- monoclinic N3Sc2Ti2 (11-3) [C2/m]: DFT-r2SCAN surface energy γ 1.46 J m⁻²